{"compound": "MgRhNiIn", "space_group": "F-43m", "method": "r²SCAN-L", "density of states within about 0.2 eV of the Fermi level [states/eV per atom]": 0.567, "mean Fermi velocity [10⁵ m/s]": 4.402}
{"compound": "W3Pd2", "space_group": "I4/mmm", "system": "(110) in-plane biaxial strain of +2%", "method": "LDA", "density of states within about 0.2 eV of the Fermi level [states/eV per atom]": 0.783}
{"compound": "MgPd5Ag2", "space_group": "I4/mmm", "method": "HSE06", "density of states within about 0.2 eV of the Fermi level [states/eV per atom]": 0.433, "shear modulus (Hill average) [GPa]": 46.13, "Young's modulus (Hill average) [GPa]": 123.7, "elastic constant C11 [GPa]": 161.6, "elastic constant C12 [GPa]": 117.2, "elastic constant C13 [GPa]": 109.2}
{"compound": "AgInSeTe", "space_group": "R3m", "system": "(0001) in-plane biaxial strain of +2.4%", "method": "PBEsol", "density of states within about 0.2 eV of the Fermi level [states/eV per atom]": 0.277, "energy relative to the unstrained cell [meV/atom]": 8.667, "mean in-plane stress, positive in tension [GPa]": 1.998}
{"compound": "PtPdSi2", "space_group": "P21/m", "method": "optB88-vdW", "density of states within about 0.2 eV of the Fermi level [states/eV per atom]": 0.253}
{"compound": "Sc4AgHg2In", "space_group": "R-3m", "method": "PBEsol", "density of states within about 0.2 eV of the Fermi level [states/eV per atom]": 1.102}
{"compound": "TaRh2Al", "space_group": "P4/mmm", "system": "under uniaxial strain of -3% in the [110] direction", "method": "LAK", "density of states within about 0.2 eV of the Fermi level [states/eV per atom]": 0.444, "mean Fermi velocity [10⁵ m/s]": 6.539}
{"compound": "Co2Pt2PdNi", "space_group": "P4mm", "method": "LDA", "density of states within about 0.2 eV of the Fermi level [states/eV per atom]": 1.142, "spin polarisation near the Fermi level [%]": -50.09, "largest spin moment on one atom [μB]": 1.796}
{"compound": "MnFe6Ni", "space_group": "Pmm2", "method": "BEEF-vdW", "density of states within about 0.2 eV of the Fermi level [states/eV per atom]": 1.033, "spin polarisation near the Fermi level [%]": -5.00, "largest spin moment on one atom [μB]": 2.786}
{"compound": "GeSi7C2", "space_group": "Cm", "system": "at the lattice parameters of SnSi7C2", "method": "LDA", "density of states within about 0.2 eV of the Fermi level [states/eV per atom]": 0.038}
{"compound": "Mn3Fe4Co", "space_group": "P2/m", "system": "under an applied pressure of 10 GPa", "method": "PBEsol", "density of states within about 0.2 eV of the Fermi level [states/eV per atom]": 1.460, "spin polarisation near the Fermi level [%]": 27.59, "largest spin moment on one atom [μB]": 2.087}
{"compound": "SrSnNb2O6", "space_group": "R3m", "system": "under an applied pressure of 4 GPa", "method": "PBEsol", "density of states within about 0.2 eV of the Fermi level [states/eV per atom]": 0.190}